cleavage of one Al–Cl bond in adsorbed Al(N(CH3)2)Cl2 to give adsorbed Al(N(CH3)2)Cl and Cl on Al-terminated RuAl(100) by r²SCAN+rVV10//rev-vdW-DF2 (remark: this method puts whole depositions too far uphill) -> reaction energy (each species adsorbed separately) 0.69 eV
SiIOC(CH3)(CHC(CH3)(O))* → SiOC(CH3)(CHC(CH3)(O))* + I* on Si-terminated NiSi2(111) by rev-vdW-DF2 (remark: not checked against measurements) -> reaction energy (each species adsorbed separately) -0.05 eV